Task: estimate the r²SCAN result for a (101̄0)-oriented surface of hexagonal NSSc₂ (#194).
Answer: work function 3.02 eV

Q: What does r²SCAN give for the (100) surface of Sc4Ru3Al (Im-3m)?
A: The work function is 3.25 eV.

Q: What does r²SCAN give for a (109)-oriented surface of tetragonal Al₃Cu₄Ga₆Ni₂ (#123) (no spin)?
A: The work function is 4.55 eV.

Q: What does r2SCAN+rVV10 give for a (010)-oriented surface of orthorhombic Bi₂Sb (#74)?
A: The work function is 3.99 eV.

Task: estimate the r²SCAN result for a (113)-oriented surface of tetragonal Mg₅SbSi (#123).
Answer: work function 3.55 eV

Task: estimate the r²SCAN result for a (101̄4)-oriented surface of rhombohedral CHf₃N (#148).
Answer: work function 2.94 eV

Task: estimate the PBEsol result for a (001)-oriented surface of tetragonal MoNb₂Se (#129).
Answer: work function 3.93 eV

Task: estimate the r²SCAN result for a (001)-oriented surface of orthorhombic Ga₂Sc (#74).
Answer: work function 3.27 eV

Q: What does r²SCAN give for a (101̄0)-oriented surface of hexagonal RuSi₂Zr₆ (#189)?
A: The work function is 3.47 eV.

Q: What does r2SCAN+rVV10 give for a (001)-oriented surface of tetragonal Ni₅SbTe₂ (#139) (no spin)?
A: The work function is 4.38 eV.

Q: What does r²SCAN give for a (130)-oriented surface of tetragonal AlInSi₄Y₄ (#83)?
A: The work function is 3.51 eV.

Task: estimate the r²SCAN result for the (001) surface of Sr2La (P4/nmm).
Answer: work function 2.59 eV

Q: What does r²SCAN give for a (112̄2)-oriented surface of hexagonal BaCaHg₄ (#191)?
A: The work function is 3.16 eV.

Task: estimate the r²SCAN result for the (311) surface of LaLuWB6 (Pbam).
Answer: work function 3.44 eV

Q: What does r²SCAN give for a (010)-oriented surface of orthorhombic LiNRu₇ (#44)?
A: The work function is 1.38 eV.

Q: What does r²SCAN give for a (112̄0)-oriented surface of C14 Laves phase Ru₂Zr?
A: The work function is 4.24 eV.

Task: estimate the r2SCAN+rVV10 result for a (120)-oriented surface of tetragonal As₄Ta₅ (#87).
Answer: work function 3.95 eV

Q: What does r²SCAN give for the (10-12) surface of Sc2WC2N (P63/mmc)?
A: The work function is 3.65 eV.

Q: What does r²SCAN give for a (112̄0)-oriented surface of hexagonal Al₃Co (#194) (no spin)?
A: The work function is 4.56 eV.

Task: estimate the r2SCAN+rVV10 result for a (001)-oriented surface of tetragonal In₂Te₅Zn₄ (#141).
Answer: work function 3.15 eV

Task: estimate the r2SCAN+rVV10 result for a (201)-oriented surface of monoclinic Nb₂Ti (#11).
Answer: work function 3.88 eV

Q: What does r²SCAN give for a (101)-oriented surface of tetragonal BaLaO₄Pd₂ (#123)?
A: The work function is 3.17 eV.

Task: estimate the r2SCAN+rVV10 result for a (210)-oriented surface of tetragonal ScTe₄ (#124).
Answer: work function 4.87 eV

Q: What does r²SCAN give for a (110)-oriented surface of cubic Fe₃Zn (#225)?
A: The work function is 4.78 eV.